{"compound": "a shorted capacitor of tetragonal (P4mm) BaTiO3 (001) between RuO2-ended SrRuO3(001) electrodes", "system": "17 cation planes thick, ending in BaO, cubic perovskite SrRuO3 strained to fit the film, abrupt single-domain model, with Pb in place of all the outermost cations at its top interface", "method": "r2SCAN+rVV10", "remark": "not checked against measurements; sensitive to spin; a band edge is near the Fermi level in r2SCAN+rVV10, so carriers may spill into the film", "difference in electron barrier height averaged over both contacts (upward minus downward polarisation) [eV]": 0.13}